[DFT (LDA)] Al+Nb co-substituted HfO2 with the tetragonal P42/nmc structure (cation-site fractions: 6.25% Al, 6.25% Nb), clamped to the polar phase's (001) plane at -2% biaxial strain, in its own lowest orientation, one quasi-random Hf28Al2Nb2O64 cell (remark: not checked against measurements; the tetragonal cell is distorted, and is tetragonal only on average): orientationally averaged ε∞ = 5.14
[DFT (LDA)] HfO2 in the tetragonal P42/nmc structure with Al replacing 6.25% of the cations and F replacing 3.12% of the anions, stress-free, one quasi-random Hf30Al2O62F2 cell (remark: not checked against measurements; the cell is held, and may deform if free): orientationally averaged ε∞ = 5.02
[DFT (LDA)] HfO2:Zr (75 cat%) in the monoclinic P21/c phase, stress-free, one quasi-random Zr24Hf8O64 cell (remark: not checked against measurements): orientationally averaged ε∞ = 5.22
[DFT (LDA)] P21/c monoclinic phase of ZrO2 with Ga dopants at 6.25% of cation sites and charge-neutralizing O vacancies at 1.56% of sites, stress-free, one quasi-random Zr30Ga2O63 cell (remark: not checked against measurements): orientationally averaged ε∞ = 5.22
[DFT-PBEsol] In+Nb co-substituted HfO2 with the tetragonal P42/nmc structure (cation-site fractions: 6.25% In, 6.25% Nb), stress-free, one quasi-random Hf28In2Nb2O64 cell (remark: not checked against measurements; the tetragonal cell is distorted, and is tetragonal only on average): orientationally averaged ε∞ = 5.23
[r2SCAN+rVV10] polar orthorhombic (Pca21) Hf0.5Zr0.5O2 with Eu on 6.25% of the cation sites and compensating vacancies on 1.56% of the O sites, stress-free, one quasi-random Hf15Zr15Eu2O63 cell (remark: not checked against measurements): orientationally averaged ε∞ = 4.84
[DFT-r2SCAN] Pca2_1 Hf0.5Zr0.5O2:(Gd,Sc) with 3.12% Gd and 3.12% Sc on the cation sublattice and 1.56% charge-compensating V_O on the O sublattice, stress-free, one quasi-random Hf15Zr15GdScO63 cell (remark: not checked against measurements): orientationally averaged ε∞ = 4.83
[DFT-PBEsol] monoclinic ZrO2, space group P21/c, with La on 6.25% and Ta on 6.25% of cation sites, stress-free, one quasi-random Zr28La2Ta2O64 cell (remark: not checked against measurements): orientationally averaged ε∞ = 5.33
[DFT-PBEsol] P42/nmc-phase HfO2 whose cation sites are 18.8% Y and whose O sites are 4.69% vacant, the vacancies compensating the dopant, stress-free, one quasi-random Hf26Y6O61 cell (remark: not checked against measurements; the tetragonal cell is distorted, and is tetragonal only on average; nearer to cubic than to tetragonal): orientationally averaged ε∞ = 4.97
[r2SCAN+rVV10] monoclinic (P21/c) Hf0.5Zr0.5O2 with Gd on 3.12% of the cation sites and F on 1.56% of the anion sites, stress-free, one quasi-random Zr16Hf15GdO63F cell (remark: not checked against measurements): orientationally averaged ε∞ = 4.70
[DFT-r2SCAN] monoclinic (P21/c) HfO2 with Ge on 25% of the cation sites, stress-free, one quasi-random Hf24Ge8O64 cell (remark: not checked against measurements; the monoclinic phase is strongly distorted): orientationally averaged ε∞ = 4.50
[DFT (LDA)] P42/nmc-phase HfO2 whose cation sites are 6.25% Sc and whose O sites are 1.56% vacant, the vacancies compensating the dopant, clamped to the polar phase's (111) plane at -1% biaxial strain, in its own lowest orientation, one quasi-random Hf30Sc2O63 cell (remark: not checked against measurements; the tetragonal cell is distorted, and is tetragonal only on average): orientationally averaged ε∞ = 5.15
[DFT-HSE06] polar o-Hf0.5Zr0.5O2 with 9.38% of the cations replaced by Ge, stress-free, one quasi-random Zr15Hf14Ge3O64 cell (remark: not checked against measurements; the polar phase is strongly distorted): orientationally averaged ε∞ = 4.48
[DFT-PBEsol] Pca2₁ HfO2 with La on 3.12% and Ta on 3.12% of the cation sites, stress-free, one quasi-random Hf30LaTaO64 cell (remark: not checked against measurements): orientationally averaged ε∞ = 5.17
[DFT (LDA)] polar orthorhombic (Pca21) Hf0.5Zr0.5O2 with Sb on 18.8% of the cation sites and compensating vacancies on 4.69% of the O sites, stress-free, one quasi-random Hf13Zr13Sb6O61 cell (remark: not checked against measurements): orientationally averaged ε∞ = 5.70
[r2SCAN+rVV10] undoped tetragonal Hf0.75Zr0.25O2 (P42/nmc) with charge-uncompensated vacancies on 6.25% of O sites, stress-free, one quasi-random Hf24Zr8O60 cell (remark: not checked against measurements; the cell is held, and may deform if free): orientationally averaged ε∞ = 5.80
[DFT-PBEsol] tetragonal (P42/nmc) HfO2 with Gd on 6.25% of the cation sites and compensating vacancies on 1.56% of the O sites, stress-free, one quasi-random Hf30Gd2O63 cell (remark: not checked against measurements; the cell is held, and may deform if free): orientationally averaged ε∞ = 5.14
[r2SCAN+rVV10] P42/nmc-phase ZrO2 whose cation sites are 6.25% La and whose O sites are 1.56% vacant, the vacancies compensating the dopant, clamped to the polar phase's (001) plane at -2% biaxial strain, in its own lowest orientation, one quasi-random Zr30La2O63 cell (remark: not checked against measurements): orientationally averaged ε∞ = 5.03
[DFT-PBEsol] ZrO2 in the tetragonal P42/nmc phase, clamped to the polar phase's (101) plane at +3% biaxial strain, in its own lowest orientation (remark: not checked against measurements; the tetragonal cell is distorted, and is tetragonal only on average): orientationally averaged ε∞ = 5.45
[DFT-PBEsol] tetragonal HfO2 (P42/nmc) in which yttrium takes 12.5% of the metal sites by successively filling neighboring metal planes normal to the polar phase's c axis and is compensated by vacancies at 3.12% of the oxygen positions, stress-free, Hf28Y4O62 cell (remark: not checked against measurements; the tetragonal cell is distorted, and is tetragonal only on average): orientationally averaged ε∞ = 5.00
[r2SCAN+rVV10] Pca2_1 HfO2:(Gd,Ti) with 6.25% Gd and 3.12% Ti on the cation sublattice and 1.56% charge-compensating V_O on the O sublattice, stress-free, one quasi-random Hf29Gd2TiO63 cell (remark: not checked against measurements): orientationally averaged ε∞ = 4.73
[r2SCAN+rVV10] undoped tetragonal ZrO2 (P42/nmc) with charge-uncompensated vacancies on 1.56% of O sites, clamped to the polar phase's (111) plane at 0% biaxial strain, in its own lowest orientation, Zr32O63 cell (remark: not checked against measurements): orientationally averaged ε∞ = 5.30
[DFT (LDA)] tetragonal (P42/nmc) ZrO2 with Gd on 12.5% of the cation sites and compensating vacancies on 3.12% of the O sites, clamped to the polar phase's (111) plane at +2% biaxial strain, in its own lowest orientation, one quasi-random Zr28Gd4O62 cell (remark: not checked against measurements; the tetragonal cell is distorted, and is tetragonal only on average): orientationally averaged ε∞ = 5.37
[r2SCAN+rVV10] P21/c monoclinic phase of ZrO2 with Ca dopants at 6.25% of cation sites and charge-neutralizing O vacancies at 3.12% of sites, stress-free, one quasi-random Zr30Ca2O62 cell (remark: not checked against measurements): orientationally averaged ε∞ = 4.73